amorphous Ga-Zn oxide (Ga:Zn = 5:1), hydroxyl's O at an O vacancy holding two H (charge +2) / HSE06 ΔSCF on r2SCAN geometries (remark: a learned potential made the glass) / 1σ scatter in ΔE$_{B}$(O 1s) over 8 sites: 0.48 eV
amorphous ternary oxide containing indium and zinc in a mole ratio of 1 to 1, O atom (of those within 4 Å) whose 1s level changes most at interstitial H (charge -1) / r2SCAN ΔSCF (remark: not checked against measurements; a learned potential made the glass; some sites may ionize in a larger cell; some sites aren't minima in HSE06; some sites include a lasting rearrangement of the glass; most sites probably have a lower form) / 1σ scatter in ΔE$_{B}$(O 1s) over 29 sites: 0.34 eV
amorphous oxide with a metal composition of In:Ga:Zn = 1:3:2, hydroxyl's O at interstitial H (charge +1) / r2SCAN ΔSCF (remark: a learned potential made the glass; some sites include a lasting rearrangement of the glass) / 1σ scatter in ΔE$_{B}$(O 1s) over 35 sites: 0.43 eV